Tantalum on the cobalt site in Heusler AlCo2Ti [No. 225] (1-in-16 replacement) was studied in DFT (LDA) (remark: doubtful: it includes the strain energy of another functional's geometry), where its substitution energy equals 2.9 eV. Within DFT-PBEsol, the (010) face of K2PbSeTe [No. 11] (d_slab = 6.8 Å) is found to have a surface energy γ of 0.2 J m⁻².